When rearranged bare monoclinic ZrO2(001) after adsorption of 11.2 HCl/nm² (1.07 nm² cell) is calculated with r2SCAN+rVV10 (remark: a rebuilt layer, which a real surface needn't reach; from a provisional projection), the mean ICOHP of the intact O–Zr back bonds before modification, for surface O bonded to 1 H of the added atoms is -5.81 eV and the post-modification mean ICOHP of surviving back bonds to Zr at surface O bonded to 1 added H is -4.25 eV.